Q: What does DFT-PBEsol give for CaBeAsH (P3m1)?
A: The static dielectric constant κ is 15.0.